Computed values

Within optB86b-vdW, a bilayer of H-WSeTe (Se-W-Te from the bottom) on H-WSeTe (Te-W-Se from the bottom) midway between AbA BaB and AbA CbC stacking (sites lettered from the bottom, anions in capitals) (remark: not checked against measurements; sensitive to the choice of valence shells) is found to have a stacking energy relative to AbA BaB of 22.10 meV per unit cell and a van der Waals gap (distance between facing atomic planes) of 3.266 Å.